Simulation summary

| Formula | Space group | Functional | Remark | ΔEf [eV per atom] |
|---|---|---|---|---|
| HfO₄Sn | #65 | PBEsol | - | -2.7 |
| AlAs₄B₃ | #44 | PET-MAD-S 1.6 (machine-learned potential) | doubtful: it includes the strain energy of another functional's geometry | 0.4 |
| CaTiMoO6 | P312 | LAK | doubtful: it includes the strain energy of another functional's geometry | -2.9 |
| C₆Hf₃NbTa₂ | #12 | PBE | - | -0.9 |
| Mg₅Se₆Zn | #12 | PBEsol | - | -1.1 |
| Ta₂Te₅ | #139 | MACE-MPA-0 (machine-learned potential) | - | 0.2 |
| AlInN₂ | #156 | SCAN | doubtful: it includes the strain energy of another functional's geometry | -0.7 |
| TiHf2NbSe8 | Cmm2 | r2SCAN | - | -1.2 |